First-principles data

| Formula | Method | Triplet-path quantum tunneling correction factor (Eckart method, highest TS, T = 100 °C) | Triplet-path quantum tunneling correction factor (Eckart method, highest TS, T = 200 °C) | Triplet-path quantum tunneling correction factor (Eckart method, highest TS, T = 300 °C) | Triplet-path quantum tunneling correction factor (Eckart method, highest TS, T = 400 °C) |
|---|---|---|---|---|---|
| gas-phase protolysis MoCp2Cl2 + HI → MoCpCl2I + CpH | ωB97M-V//ωB97X-D3(BJ) | 2.3 | 1.7 | 1.4 | 1.3 |